DFT results

formula  system  method  remark  result
the aqueous equilibrium [Mn(H2O)6]³⁺ + C4H4O6²⁻ ⇌ [Mn(C4H4O6)(H2O)4]⁺ + 2 H2O  ligand, in any protonation state: L-tartrate  ωB97M-V/SMD//B3LYP-D4 with 12 explicit outer waters  this method missed its lab check; the method's mean absolute error on like measurements is 2.5 log units  log10 of the binding constant at 25 °C 10.3; standard Gibbs energy of reaction at 25 °C -58.7 kJ/mol
reaction [Pb(H$_2$PO$_4$)(H$_2$O)$_4$]⁺ + H$_2$PO$_4$⁻ ⇌ [Pb(H$_2$PO$_4$)$_2$(H$_2$O)$_3$] + H$_2$O in water  ligand, in any protonation state: phosphate  PBE0-D3(BJ)/SMD//B3LYP-D4 with 12 explicit outer waters  the same calculation in ωB97M-V/SMD missed its lab check; the method's mean absolute error on like measurements is 3.3 log units  log10 of the binding constant at 25 °C 2.7